HSE06 predicts that a native N interstitial next to Zr substituting for Al in 2H-aluminium nitride (charge -1, spin 1/2, about C1 symmetry, nucleus: Al with 4 N at 1.78 to 1.92 Å, 1.78 Å from the atom with the most spin) (remark: this charge is never the stable one; the isotropic part lacks core polarization) has an a_iso(²⁷Al) of -11.1 MHz and a ²⁷Al dipolar hyperfine coupling b (A∥ = a_iso + 2b) of 1.20 MHz.